DFT results

| Crystal | System | Functional | Remark | Nuclear quadrupole coupling constant C_Q of ¹⁷O [MHz] |
|---|---|---|---|---|
| amorphous InGaZnO4 of low density (5.24 g/cm³) | O atom (bonded to 1 In and 3 Zn at 1.97 to 2.22 Å), defect-free, quenched sample 8 | r2SCAN with semicore states | such values missed their lab check; a learned potential made the glass | -1.91 |